When Al2CS (I-42d) is calculated with an NMR calculation (GIPAW in r2SCAN-L, calibrated on measured shifts), the site-averaged ¹³C isotropic shift is 59.5 ppm.